| formula | space group | case | method | remark | result |
|---|---|---|---|---|---|
| fragmentation of surface-bound Rh(cyclo[C(CHCH3)CHCHCHCH])(cod) into Rh(cod) and cyclo[C(CHCH3)CHCHCHCH] adsorbates on rhodium (111) | - | cod: 1,5-cyclooctadiene | harmonic transition-state theory on optB88-vdW//rev-vdW-DF2 | the same calculation in rev-vdW-DF2 missed its lab check on barriers; an adsorbate's ring lies on the surface, and has nearly left its metal | log10 of the rate constant of the forward reaction in s⁻¹ at 200 °C 12.8; log10 of the rate constant of the forward reaction in s⁻¹ at 300 °C 12.9; log10 of the rate constant of the forward reaction in s⁻¹ at 400 °C 13.0 |
| otherwise clean AlSb(110) | - | reaction Cl* + H* → HCl(g) (recombinative desorption) at two bonded surface atoms (Al-Cl and Sb-H), 1.61 nm² cell | RPBE//r²SCAN+rVV10 | not checked against measurements | reaction energy ΔEr to the isolated products 1.14 eV; energy change of reaction up to the adsorbed products 1.18 eV; E_des of the gaseous product -0.04 eV |
| rutile TiO2 with 1 Ga for Ti and 1 interstitial Li in 16 formula units | - | lowest arrangement found, stress-free, space group Cm, the ideal rutile cell's axes a ≤ b | LDA | not checked against measurements; the rutile cell can't hold a distortion that may lower it | a-axis lattice constant 4.541 Å; unit-cell dimension b 4.607 Å; lattice constant c 2.916 Å; Vf.u. 30.50 Å^3; largest cell-angle deviation Δθ_max from 90° 0.3 ° |
| a-In-Zn-O (cation ratio In:Zn = 1:5) | - | O atom (bonded to 2 In and 2 Zn; 2.79 Å from the defect) at an O vacancy holding two H (charge +2; as one H on metal and a hydroxyl; the missing O was bonded to 2 In and 2 Zn; nearest metals Zn at 1.8 Å, In at 2.4 Å, In at 2.4 Å, Zn at 2.8 Å and Zn at 3.6 Å) | LAK on r²SCAN geometries | such values missed their lab check; a learned potential made the glass | electric quadrupole coupling constant C_Q of the O-17 nucleus -3.04 MHz |
| an extra Ni atom in amorphous ZrSiO4 | - | charge 0, mean over cells' lowest sites | r²SCAN+rVV10 on r²SCAN geometries | not checked against measurements; a learned potential made the glass | solution energy relative to bulk Ni 1.57 eV; solution energy with a gas-phase Ni atom as reference -3.28 eV |
| reaction Mo(C6H6)(CO)3* → Mo(cyclo[CCHCHCHCHCH])(CO)3* + H* on Mo(110) precovered with 11.4 O per nm² | - | slab cell with a surface area of 1.75 nm² | rev-vdW-DF2 | this method missed its lab check on clean surfaces' barriers; the layer has a lower arrangement that the search missed; the layer rearranges into a higher form than its reference, and a lower one may exist; any barrier to entering the layer is left out | ETS relative to the gas-phase reactant -0.11 eV |
| single Pt adatom on monolayer h-BN under 1.5% of biaxial tension | - | - | transition-state theory on PBEsol with r²SCAN+rVV10's prefactor | the same calculation in r2SCAN+rVV10 missed its lab check on barriers | single-path hopping rate in the most favourable direction at 25 °C 0.040 s⁻¹; single-path hopping rate in the most favourable direction at 100 °C 22 s⁻¹; single-path hopping rate in the most favourable direction at 250 °C 29000 s⁻¹; single-path hopping rate in the most favourable direction at 400 °C 1.6e+06 s⁻¹ |
| a-Ga-Zn-O (cation ratio Ga:Zn = 1:1) | - | Zn atom (neighbours O at 1.93, 1.93 and 2.06 Å; H at 1.74 Å; nearest metal Zn at 2.76 Å; 1.74 Å from the defect) at interstitial H (charge -1; as H on metal; nearest metals Zn at 1.7 Å, Zn at 1.8 Å, Zn at 2.3 Å, Zn at 2.4 Å and Zn at 2.7 Å) | HSE06 ΔSCF on r²SCAN geometries | not checked against measurements; a learned potential made the glass; usually not the lowest form at this charge; includes a lasting rearrangement of the glass; without the cell's charged background, about 0.2 eV higher per unit of positive charge | Zn 2p XPS binding energy shift vs. the mean over Zn atoms in the defect-free film 0.03 eV |
| antipolar orthorhombic (Pbca) Hf0.5Zr0.5O2 with N on 1.56% of the anion sites and F on 1.56% of the anion sites | - | cell and ions relaxed to zero stress, single Hf16Zr16O62NF SQS cell | HSE06 on r²SCAN+rVV10 geometries | not checked against measurements | relative energy with respect to the ferroelectric Pca2_1 phase -10.0 meV per formula unit |
| Si(100)-(2×1), with one H on each dimer atom | - | reaction Si-H* + P(NMe2)3 → Si-P(NMe2)2* + HNMe2 (ligand exchange on a hydrogen-ended surface), 1.18 nm² cell | rev-vdW-DF2//r²SCAN+rVV10 | not checked against measurements | forward barrier from the adsorbed state 0.96 eV; relative energy of the TS (separated reactants = 0) 0.43 eV; effective activation barrier E_eff (maximum height of any state above any preceding state, desorption included) 0.96 eV |
| amorphous In-Zn oxide (In:Zn = 1:1) | - | O atom (bonded to 1 In and 3 Zn; 3.88 Å from the defect) at an O vacancy with one H 3.6 Å away (charge -1; as H on metal; the missing O was bonded to 1 In and 3 Zn; the metals nearest to the vacant site are In at 2.0 Å, Zn at 2.1 Å, In at 2.4 Å, In at 2.6 Å and Zn at 3.1 Å) | r2SCAN | not checked against measurements; a learned potential made the glass; it may ionize in a larger cell; metals trap two of the electrons, and in HSE06 such forms are almost never as stable as charge +1; without the cell's charged background, about 0.2 eV higher per unit of positive charge; with the core hole its sign may differ | O 1s binding energy shift in the initial-state approximation, relative to the O mean in the pristine film 0.21 eV; defect-induced initial-state shift in the O 1s binding energy of the same atom -0.19 eV |
| Pt diffusion along the Si-terminated 3C-SiC(111)/Cu(111) coincidence interface | - | 13:9 coincidence cell, rotation angle 13.9°, SiC strained by -1.4% and -1.4% | RPBE | the same calculation in r2SCAN missed its lab check; an idealized interface | migration barrier of the Pt_Cu–V_Cu complex in the [-101] direction 1.00 eV; migration barrier of the Pt_Cu–V_Cu complex in the [1-21] direction 1.00 eV |
| gallium(II) sulfide | P63/mmc, no. 194 | β-GaS-type phase, tensile loading in the [0001] direction, all other stresses zero | optB88-vdW | not checked against measurements | engineering strain corresponding to the ideal tensile strength 8.8 % |
| monoclinic HfO2(001) after amination, with bridge-bonded NH2 at 3.8 nm⁻² and bridge-bonded OH at 3.8 nm⁻² | - | surface Hf atom (bonded to 5 O and N, and to N of the adsorbate; 1.2 Å below the adsorbate-free surface's top heavy atom) beside reacted Sn(NMe2)4 (turned into C8H25N4Sn (with H from the slab, on Hf and N)), areal coverage of 0.95 per square nanometer | PBEsol ΔSCF on r²SCAN+rVV10 geometries | its lab check passed, but had no case like this; the surface is metastable, as it has a lower form; other products may be lower; less sure for a transition metal in a compound | XPS chemical shift of Hf 4f7/2 from the substrate component -0.08 eV |
| α-cristobalite SiO2(101) with 4.9 single silanols per nm² | - | C atom (in C3H8Si; bonded to 3 H and Si; one of 2 alike) of the adsorbed product of the step O-SiMe3* + H → O-SiMe2(CH2)* + H2 (earlier: SiMe3(NMe2) binds at O-H and loses NMe2 as HNMe2), coverage 0.61 per nm² | HSE06 ΔSCF on r²SCAN+rVV10 geometries | not checked against measurements; the product may have lower forms | C 1s core-level shift relative to C bonded to 3 H and one Si in gas-phase SiMe3(NMe2) 0.07 eV |
| one Bi atom on free-standing monolayer 1T-SnS2 with two S vacancies, one in each face and as close as they can be | - | at the transition state for passing through | r²SCAN+rVV10 | - | r_min(Bi–S) 2.84 Å |
| reaction NiCp(NO)(g) + 5 H2O2(g) → Ni(s) + 5 CO2(g) + 15/2 H2(g) + NO(g) | - | - | RPBE//rev-vdW-DF2 | this method missed its lab check, putting depositions too far uphill | reaction energy without zero-point or thermal corrections -12.86 eV; thermodynamic driving force as ΔG of reaction at 200 °C, each gas at 1 bar -18.52 eV; thermodynamic driving force as ΔG of reaction at 300 °C, each gas at 1 bar -19.40 eV; thermodynamic driving force as ΔG of reaction at 400 °C, each gas at 1 bar -20.29 eV |
| uncovered (111) face of CoSi2 with a terminal silicon–cobalt–silicon trilayer | - | Ga atom (in Cl2Ga; bonded to 2 Cl, and to Co and Si of the surface) of reacted GaCl3 (split into Cl2Ga (on Co and Si) and Cl (on Co and Si)), areal coverage of 0.91 per square nanometer | PBEsol ΔSCF on r²SCAN+rVV10 geometries | its lab check passed, but had no case like this; its calibration, in a metal, may not carry over; other products may be lower | EB(Ga 2p3/2) (EF = 0, calibrated to one experimental line) 1117.19 eV |
| V_Si near the HfO2/Si(001) interface | - | 4.6 Å into the Si from interface 2, the lower (001) face of Si against HfO2, at a site bonded to 4 Si | HISS | one site in one model; the same calculation in HSE06 missed its lab check | +2/0 trap level above the silicon valence band edge 0.07 eV |
| reaction Cu(hfac)(cod)* → Cu(CF3C(O)CC(CF3)O)(cod)* + H* on Al/Cu-terminated η2-CuAl(001) (axes b < c < a) | - | cod: 1,5-cyclooctadiene, hfac: hexafluoroacetylacetonate | rev-vdW-DF2 | this method missed its lab check; it probably has a faster way to split | ETS relative to the gas-phase reactant -0.84 eV |
| a-SiOCN (11 at.% H, Si40O40N18C10H14 supercell) | - | reaction Si-O + H2S → Si-SH + H-O of one molecule with one Si-O bond, single 1.63 Å bond picked for low TS energy, attacked Si 4-fold coordinated by O, leaving O 2-fold coordinated by Si, bond angle at that O 144° | r²SCAN+rVV10 | this method missed its lab check on reaction energies; the glass is a bond-switching model | ΔG of reaction at 25 °C, 1 bar per gas 0.67 eV; ΔG of reaction at 400 °C, 1 bar per gas 1.29 eV; ΔG of reaction at 900 °C, 1 bar per gas 2.06 eV |
| gaseous Re(CH3CH(CH3)O)F5 | - | - | ωB97M-V//ωB97X-D3(BJ) | - | ground-state spin degeneracy 2S+1 2 |
| attack by H2O2, with retention of its O–O bond, that ruptures the Sn–O bond of a SnF3-OSn(OH)3 cluster representing SnO2 in aqueous medium | - | 3 additional explicit water molecules, 1 M etchant, pathway in which the metal first binds the incoming group | LC-ωPBE-D3(BJ)/SMD//B3LYP-D4 | this method missed its lab check; includes the metal's uptake of water; the metal may hold too few waters; forms with a further bridge, which can be much lower, were left out | ΔG(separated reactants → reactant complex) at 25 °C -136.5 kJ mol⁻¹; ΔG‡(TS1) vs. separated reactants (Sn–O formation, 25 °C) -91.6 kJ mol⁻¹; relative Gibbs energy of intermediate 1 (bond intact, new group other than H2O on the metal center, 25 °C, separated reactants = 0) -117.7 kJ mol⁻¹; Gibbs energy ΔG at 25 °C of transition state 2 (2 hydrogen transfers) referenced to infinitely separated reactants -88.3 kJ mol⁻¹; ΔG(separated reactants → Int2) at 25 °C, with the bond still intact and a new ligand other than water on the metal -142.6 kJ mol⁻¹; relative Gibbs energy of TS3 (Sn-O scission, 25 °C, separated reactants = 0) -87.2 kJ mol⁻¹ |
| bulk crystalline MgF2 | P42/mnm | etch reaction MgF2(s) + 2 PEt3(g) → MgF2(PEt3)2(g) | r²SCAN+rVV10 | - | total reaction energy per atom removed 2.17 eV |